Calculated properties

| Crystal | Space group | System | Theory | Remark | Result |
|---|---|---|---|---|---|
| tetragonal MgSc2Pt2 | P4/mbm | - | DFT-r2SCAN | - | cell volume per atom 19.1 Å^3/atom |
| HfPdSi | P31m | neutral Si vacancy (next to 3 Hf and 6 Pd), 27-atom cell, from the pure elements | r2SCAN+rVV10+SOC | - | E_f 1.69 eV |
| monoclinic Mo9NiSi6 | C2 | neutral Si-site vacancy (next to 8 Mo and 2 Si), 32-atom supercell, elemental reference states | DFT-PBEsol | - | E_f 2.45 eV |
| tetragonal Cd3SnSe4 | I-42m | (100) surface, film thickness 12.5 Å | DFT-PBEsol | - | surface formation energy 0.55 J m-2 |
| orthorhombic MgSc3In | Cmcm | (010) surface, film thickness 10.3 Å | PET-MAD-S 1.6 (machine-learned potential) | - | surface formation energy 1.45 J m-2 |
| rhombohedral Rh3In4 | R-3m | neutral Rh-site vacancy (14-fold site), 28-site supercell, μ_Rh at the Rh-rich limit | DFT-HSE06 | doubtful: it includes the strain energy of another functional's geometry | E_f 1.21 eV |
| rocksalt ThN | - | (001) surface, film thickness 12.8 Å | DFT-r2SCAN | - | mean nearest-neighbour distance 2.510 Å; slab thickness between the outermost nuclei 10.25 Å; shortest interatomic distance 2.432 Å |
| Cr2GaC MAX phase | P63/mmc | Re substituting for Ga, site fraction 1/8 | DFT-PBEsol | - | electronic DOS in a window of about ±0.4 eV centered on the Fermi energy 0.899 states/eV per atom; spin polarization near the Fermi level 0.40 %; M_tot per cell 0.207 μ_B; maximum atom-resolved spin moment 0.450 μ_B |